bare Ag(111), ordered monolayer of the phosphonic acid C11H26NO3P (R-PO(OH)2 → RPO3H* + ½ H2, R = 11-aminoundecyl), 3.47 molecules per nm², 1 per cell / rev-vdW-DF2 (remark: not checked against measurements) / ΔE_rxn per molecule (vs uncoated surface + gas, negative if favourable) -1.99 eV / SAM formation energy per area vs the unfunctionalized surface and gas-phase precursor (favorable when negative) -6.9 eV/nm² / work function of the surface without the monolayer 4.81 eV
bare Rh(111), ordered monolayer of the alkyne C12H5F17 (R-C≡CH → RCC* + ½ H2, R = 1H,1H,2H,2H-perfluorodecyl), 3.22 molecules per nm², 2 per cell / BEEF-vdW on rev-vdW-DF2 geometries (remark: not checked against measurements) / ΔE_rxn per molecule (vs uncoated surface + gas, negative if favourable) -2.28 eV / work function of the surface without the monolayer 5.36 eV